Simulation summary

We ran PET-OMat-S (machine-learned potential) on BaSrZn6In (P3m1) and found that its cell volume per atom is 23.0 Å³/atom.
We ran rev-vdW-DF2 on platinum diselenide (P21/c, No. 14) and found that its bulk modulus K is 41 GPa.
We ran PET-OMat-S (machine-learned potential) on intermetallic Ta6Ni7 (R-3m, No. 166) and found that its C44 is 75.34 GPa, its νH is 0.324, its polycrystalline P-wave velocity is 4.768 km s⁻¹, its vt (polycrystal) is 2.432 km s⁻¹ and its θD from the mean sound velocity is 337.8 K.
We ran PBEsol on intermetallic Fe13Ga3 (Amm2, No. 38) (under 5 GPa) and found that its total magnetic moment per atom is 1.68 μ_B/atom.
We ran BEEF-vdW on CuAsSe4 (C2/m, No. 12) (applied [100]–[010] shear of +3.6%) and found that its D(E) averaged from about 0.2 eV below to about 0.2 eV above EF is 0.528 states/eV per atom.
We ran r2SCAN+SOC on Ba4Pd4Li3AgZn4 (R3m, No. 160) and found that its cell volume per atom is 24.6 Å³/atom.
When SbB3N2P2 (P3m1, No. 156) is calculated with MS-B86bl, the D(E) averaged from about 0.2 eV below to about 0.2 eV above EF is 0.126 states/eV per atom.
When the lithium titanium tin oxide LiTiSn2O6 (I4/m, No. 87) is calculated with r2SCAN, the density is 5.720 g/cc, the mean NN distance is 1.949 Å, the a-axis lattice constant is 5.619 Å, the c-axis lattice parameter is 7.138 Å and the mean Sn-site bond distance (CN = 4) is 2.174 Å.
We ran r2SCAN+rVV10 on C22H10Cl4N2 (P-1, No. 2) (under 2 GPa) (remark: doubtful) and found that its mh* (harmonic average over directions) is 1.653 m_0.
We ran r2SCAN on intermetallic Au5Cd4 (I4/mmm, No. 139) (at the lattice parameters of Au5Ag4) and found that its mean NN distance is 2.868 Å and its mean Cd-site bond distance (CN = 12) is 2.924 Å.
We ran LDA on intermetallic Co5Ga4Al (P4/mmm, No. 123) (-0.75% axial strain in the [110] direction) (remark: doubtful: the average over energy may be far from the value at the Fermi level itself, and can even change the other way) and found that its D(E) averaged from about 0.2 eV below to about 0.2 eV above EF is 0.640 states/eV per atom.
We ran LDA on the aluminum gallium magnesium oxide AlGaMgO4 (R3m, No. 160) and found that its mh* (harmonic average over directions) is 1.055 m_0.
We ran PBEsol on the potassium lanthanum hafnium oxide KLaHf2O6 (Amm2, No. 38) and found that its average electron effective mass is 0.62 m_0.
When the hafnium zirconium bismuth phosphide Hf3ZrBi2P2 (P3m1, No. 156) is calculated with r2SCAN+SOC, the cell volume per atom is 21.4 Å³/atom.
When C12H12S4 (C2/m, No. 12) (under 4.5 GPa) is calculated with HISS+SOC, the theoretical band gap is 2.94 eV.
When the zirconium palladium silicide Zr2PdSi2 (P4/mbm, No. 127) is calculated with PBEsol+DMFT, the highest long-lived on-site d-electron moment in the paramagnetic (PM) phase is 0.010 Bohr magnetons, the maximum short-time (τ = 0) d-shell moment is 0.799 Bohr magnetons and the quasiparticle mass renormalisation is 1.006.